Simulation summary

With r2SCAN, we obtain for Ag₂ZrSiO₅ (space group Pnna, orthorhombic) a formation energy from the elements of -2.3 eV atom⁻¹.
With r2SCAN, we obtain for Hf₂Ta₆C₆N₃ (space group C2/m, monoclinic) a formation energy from the elements of -0.9 eV atom⁻¹.
Calculations on CsNa₂Hf₆N₉ (space group C2/m, monoclinic) with r2SCAN yield a formation energy from the elements of -1.5 eV atom⁻¹.
Calculations on CoPdPt (space group P-3m1) with r2SCAN yield a formation energy from the elements of 0.0 eV atom⁻¹.
With r2SCAN, we obtain for Mn₃As (space group Cmcm, orthorhombic) a formation energy from the elements of -0.3 eV atom⁻¹.
Calculations on ordered Na₀.₅Li₀.₅Sr₂Co₈Al₆Si₂ (space group P4mm, tetragonal) with r2SCAN yield a formation energy from the elements of -0.5 eV atom⁻¹.
With r2SCAN, we obtain for Zr₁₆Al₄C₁₃S₇ (space group P3m1, trigonal) a formation energy from the elements of -1.2 eV atom⁻¹.
With r2SCAN, we obtain for NaAg₃Ge₂O₆ (space group P6₃/mcm, hexagonal) a formation energy from the elements of -1.3 eV atom⁻¹.
With r2SCAN, we obtain for CaSc₂TeO₇ (space group Cmcm, orthorhombic) a formation energy from the elements of -2.8 eV atom⁻¹.
Calculations on AsTeSe (space group C2/m) with r²SCAN+rVV10 yield a formation energy from the elements of 0.0 eV atom⁻¹.
With r²SCAN+rVV10, we obtain for Ga₂Se₅ (space group C2, monoclinic) a formation energy from the elements of -0.5 eV atom⁻¹.
Calculations on Sr₂ThIr₈PbGe₆Si₂ (space group P4mm, tetragonal) with r2SCAN yield a formation energy from the elements of -0.7 eV atom⁻¹.